Q: What does r²SCAN+rVV10 give for a loss peak (mostly the O-H stretch of OH bonded to Ge) in the infrared difference spectrum (after less before, reacting groups only, field normal to the surface, 20 cm-1 line width) of the step Ge-O-H* + HfCl4 → Ge-O-HfCl3* + HCl (earlier: GeCl4 binds at O-H and loses Cl as HCl, then H2O replaces the grafted group's Cl with OH, releasing HCl (three times)) on α-cristobalite SiO2(101) surface with 4.9 single silanol groups per nm² (1.6 nm² cell) (remark: such values missed their lab check in r2SCAN+rVV10; the product may have lower forms)?
A: The harmonic frequency ω is 3801 cm-1.